Relaxed structures from a DFT study of the recoil ejection of AlCl from the surface of a rearranged form of amorphous Al2O3 with OH, then modified (OH replaced by Cl: 5.4 per nm²)

They can include metastable forms, forms that only their symmetry keeps from distorting, and reference structures, such as a clean host or a free molecule. Many lattices were held, and may come from another functional. Learned potentials proposed many of the starting structures, and made any amorphous part.

A slab (36 Al, 6 Cl, 8 H and 55 O atoms), relaxed in r2SCAN with the first 52 atoms held:
105
Lattice="10.3634 0 0 -0.0736 10.699 0 0 0 26" pbc="T T F"
H 0.559 4.656 2
H 9.607 0.713 2.199
H 5.632 10.403 2.731
O 0.467 5.129 2.829
O 9.748 10.666 2.761
H 9.216 6.821 3.071
O 5.081 10.394 3.52
H 5.85 3.325 3.611
H 1.074 0.032 3.696
O 8.667 6.339 3.703
O 9.895 2.857 3.856
O 7.309 9.059 3.923
O 7.394 1.112 4.008
O 5.21 2.731 4.013
O 2.407 3.369 4.13
Al 9.449 4.684 4.081
Al 1.776 5.05 4.104
O 2.843 6.349 4.106
Al 8.641 10.293 4.097
O 1.708 0.529 4.281
Al 1.059 2.227 4.485
Al 5.694 1.061 4.626
O 7.882 4.029 4.639
O 9.609 8.793 4.656
Al 8.473 2.212 4.85
Al 5.698 9.097 4.78
Al 8.071 7.672 4.858
O 3.776 9.044 5.201
Al 3.864 3.176 5.336
O 0.419 4.942 5.326
O 9.387 0.712 5.424
Al 3.141 7.388 5.432
O 4.031 1.361 5.509
O 6.329 7.542 5.528
Al 2.936 10.63 5.5
O 5.972 10.427 5.972
Al 6.879 4.149 6.114
O 0.801 2.328 6.245
O 5.134 4.168 6.174
Al 10.305 8.272 6.16
O 1.593 7.613 6.329
O 9.011 7.104 6.36
O 7.605 2.534 6.503
O 2.728 4.054 6.619
Al 0.226 0.58 6.739
O 4.096 6.629 6.674
Al 0.954 4.024 6.782
O 1.936 10.629 6.955
O 7.274 5.504 7.122
Al 5.875 6.843 7.183
O 9.971 9.604 7.252
Al 4.009 4.947 7.604
Al 5.939 10.043 7.627
Al 8.896 5.883 7.69
O 10.003 4.426 7.897
Al 1.955 7.334 8.027
Al 8.128 1.888 8.07
O 9.838 1.336 8.239
O 6.36 8.411 8.236
O 2.353 5.737 8.385
O 7.012 0.552 8.488
O 5.268 5.847 8.581
O 4.503 10.542 8.645
O 0.317 7.484 8.685
Al 2.62 10.413 8.704
Al 10.063 9.147 8.928
O 2.779 8.575 8.996
O 7.898 3.125 9.271
O 3.659 4.008 9.303
O 2.479 1.439 9.453
O 8.696 5.889 9.454
Al 0.644 1.328 9.633
O 0.88 10.284 9.553
Al 5.795 0.457 9.82
Al 9.471 4.209 9.793
O 8.794 8.553 9.914
Al 2.35 5.097 10.041
Al 7.069 8.414 9.971
Al 3.664 2.543 10.19
Al 5.168 5.893 10.303
O 5.353 2.023 10.395
O 0.612 5.228 10.392
Al 9.991 6.832 10.354
O 10.255 2.567 10.59
Al 2.757 8.032 10.716
Al 6.896 3.124 10.765
O 3.466 6.403 10.757
O 6.596 9.987 10.813
O 6.43 7.049 10.852
O 6.031 4.609 11.13
O 1.035 7.838 11.209
O 8.459 4.168 11.46
O 7.679 1.782 11.762
Al 7.44 5.723 11.802
H 0.685 8.554 11.768
Cl 3.557 9.66 11.813
O 8.989 6.731 11.884
Cl 2.745 3.407 11.957
Al 9.239 2.681 12.07
Al 7.513 0.07 12.225
Cl 9.553 10.305 12.418
H 9.338 6.793 12.781
Cl 6.941 5.791 13.883
Cl 10.065 2.746 13.975
Cl 6.395 10.408 13.992
